Computed values

- CO2 adsorbed on Al-terminated γ-TiAl(110): detailed balance with unit sticking on optB88-vdW//rev-vdW-DF2 (remark: the same calculation in rev-vdW-DF2 missed its lab check on binding energies) log10 of the desorption rate constant in s⁻¹ at 200 °C 3.0, log10 of the desorption rate constant in s⁻¹ at 300 °C 5.3, log10 of the desorption rate constant in s⁻¹ at 400 °C 6.9
- Al(N(CH3)2)2Cp adsorbed on Al-terminated RuAl(100): detailed balance with unit sticking on r²SCAN+rVV10//rev-vdW-DF2 (remark: the same calculation in rev-vdW-DF2 missed its lab check on binding energies) log10 of the desorption rate constant in s⁻¹ at 200 °C -11.5, log10 of the desorption rate constant in s⁻¹ at 300 °C -5.6, log10 of the desorption rate constant in s⁻¹ at 400 °C -1.6
- CH3NCH2 adsorbed on the Si-terminated HfSi(210) surface (b < c < a): detailed balance with unit sticking on optB88-vdW//rev-vdW-DF2 (remark: the same calculation in rev-vdW-DF2 missed its lab check on binding energies) log10 of the desorption rate constant in s⁻¹ at 200 °C 1.0, log10 of the desorption rate constant in s⁻¹ at 300 °C 4.0, log10 of the desorption rate constant in s⁻¹ at 400 °C 6.0
- Cu(Me-amd) adsorbed on Al-terminated θ-CuAl2(001), Me-amd: N,N'-dimethylacetamidinate: detailed balance with unit sticking on optB88-vdW//rev-vdW-DF2 (remark: the same calculation in rev-vdW-DF2 missed its lab check on binding energies; some starts fell apart, so it may be short-lived) log10 of the desorption rate constant in s⁻¹ at 200 °C -27.0, log10 of the desorption rate constant in s⁻¹ at 300 °C -19.0, log10 of the desorption rate constant in s⁻¹ at 400 °C -13.3